{"formula": "isolated-molecule (gas-phase) reaction Sc(N(CH3)2)3 + CH3OH → Sc(N(CH3)2)2(CH3O) + HN(CH3)2", "xc": "ωB97X-D3(BJ)", "d(Sc-N) for the reacting bond of reactant 1 [Å]": 2.00, "Mayer bond order of the reacting Sc-N bond in the first reactant": 0.88, "Hirshfeld stockholder charge of the first reactant's scandium atom [e]": 0.68, "H–O interatomic distance for the bond undergoing reaction in the second reactant [Å]": 0.96, "H-O Mayer BO (reacting bond, reactant 2)": 0.98}